Calculated properties

Within r2SCAN ΔSCF on r2SCAN+rVV10 geometries, a surface Co atom (bonded to 7 Si, and to Ru of the adsorbate; 0.7 Å below the adsorbate-free surface's top heavy atom) beside intact adsorbed RuO4 on bare CoSi2(111), ending in a Si-Co-Si trilayer (coverage 0.91 per nm²) (remark: its lab check passed, but had no case like this; partly dissociated, with a bond stretched by over 18%; may be in another magnetic state; at best metastable, as a reacted form is lower; a bond of the surface opens) is found to have a Co 2p3/2 relative binding energy (substrate line set to zero) of -0.56 eV, a Co 2p3/2 XPS shift due to initial-state effects, measured from the substrate's own peak of 0.05 eV and a final-state contribution to the Co 2p3/2 core-level shift relative to the substrate peak of -0.61 eV.

Within PBEsol ΔSCF on r2SCAN+rVV10 geometries, a Co atom (bonded to 5 C and Co, and to Ge of the surface) of intact adsorbed dicobalt hexacarbonyl tert-butylacetylene on bare Ge(100) p(2×2) surface with tilted dimers (θ = 0.78 nm⁻²) (remark: not checked against measurements; partly dissociated, with a bond stretched by over 18%; less sure for a transition metal in a compound) is found to have a core-level Co 2p3/2 binding-energy shift (relative to Co bonded to 5 C and Co in gaseous CCTBA) of -1.90 eV.

A Co atom (in C11H10Co2O5; bonded to 5 C and Co) of the adsorbed product of the step CCTBA → CO* + C11H10Co2O5* (CCTBA dissociates at its Co-C bond) on bare Ir(111) (coverage 0.98 per nm²) was studied in PBEsol ΔSCF on r2SCAN+rVV10 geometries (remark: not checked against measurements; the product may have lower forms; a charge-transfer final state, so the main line may lie higher; less sure for a transition metal in a compound), where its core-level Co 2p3/2 binding-energy shift (relative to Co bonded to 5 C and Co in gaseous CCTBA, after adding the adsorbate-free surface's work function) equals -1.52 eV.

Within r2SCAN ΔSCF on r2SCAN+rVV10 geometries, a surface Co atom (bonded to 9 Co, and to C of the adsorbate; 0.1 Å above the adsorbate-free surface's top heavy atom; one of 3 alike) beside the adsorbed product of the step Mo(CO)6 → Mo(CO)5* + CO* on Co(0001) (clean surface) (θ = 1.19 nm⁻²) (remark: its lab check passed, but had no case like this; the product may have lower forms; about the mean of a spin-split line) is found to have a Co 2p3/2 relative binding energy (substrate line set to zero) of -0.11 eV, a Co 2p3/2 XPS shift due to initial-state effects, measured from the substrate's own peak of -0.14 eV and a final-state contribution to the Co 2p3/2 core-level shift relative to the substrate peak of 0.03 eV.

A Co atom (bonded to 7 C, and to 2 Hf of the surface) of intact adsorbed CoCp(CO)2 on bare monoclinic HfO2(001) (coverage 0.95 per nm²) was studied in PBEsol ΔSCF on r2SCAN+rVV10 geometries (remark: not checked against measurements; the surface is metastable, as it has a lower form; a bond of the surface opens; less sure for a transition metal in a compound), where its Co 2p3/2 CLS vs. Co bonded to 7 C in the free CoCp(CO)2 molecule equals -1.33 eV.

A Co atom (in C3HCoNO4; bonded to 3 C and N, and to Si of the surface) of reacted Co(CO)3(NO) (turned into C3HCoNO4 (with H from the slab, on Si)) on Si(100)-(2×1) with every dimer capped by one OH and one H, the OH groups aligned on one side of the row (θ = 0.85 nm⁻²) was studied in r2SCAN ΔSCF on r2SCAN+rVV10 geometries (remark: not checked against measurements; the surface is metastable, as it has a lower form; other products may be lower; less sure for a transition metal in a compound), where its Co 2p3/2 XPS chemical shift with respect to Co bound to N and 3 C in gas-phase Co(CO)3(NO) equals -3.03 eV, its ΔE_B^IS(Co 2p3/2) with respect to Co bound to N and 3 C in gaseous Co(CO)3(NO) equals -1.16 eV and its core-hole screening (final-state) term of the Co 2p3/2 shift relative to Co bonded to N and 3 C in gaseous Co(CO)3(NO) equals -1.87 eV.

Within r2SCAN ΔSCF on r2SCAN+rVV10 geometries, a Co atom (bonded to 4 C, and to 3 Cu of the surface; one of 2 alike) of intact adsorbed dicobalt hexacarbonyl tert-butylacetylene on Cu(111) (clean surface) (θ = 0.67 nm⁻²) (remark: not checked against measurements; partly dissociated, with a bond stretched by over 18%; less sure for a transition metal in a compound) is found to have a core-level Co 2p3/2 binding-energy shift (relative to Co bonded to 5 C and Co in gaseous CCTBA, after adding the adsorbate-free surface's work function) of -2.64 eV, an initial-state part of the Co 2p3/2 shift (relative to Co bonded to 5 C and Co in gaseous CCTBA, after adding the adsorbate-free surface's work function) of -0.41 eV and a final-state (screening) part of the Co 2p3/2 shift (relative to Co bonded to 5 C and Co in gaseous CCTBA, after adding the adsorbate-free surface's work function) of -2.23 eV.

A Co atom (bonded to 4 C, and to N and 2 Ta of the surface) of intact adsorbed CoCp2 on clean cubic TaN(100) in a distorted geometry (θ = 0.65 nm⁻²) was studied in RPBE ΔSCF on r2SCAN+rVV10 geometries (remark: not checked against measurements; the thin slab distorts; the surface is metastable, as it has a lower form; partly dissociated, with a bond stretched by over 18%; the slab is probably too thin, so it may be 0.4 eV off; less sure for a transition metal in a compound), where its core-level Co 2p3/2 binding-energy shift (relative to Co bonded to 7 C in gaseous CoCp(CO)2, after adding the adsorbate-free surface's work function) equals -5.12 eV.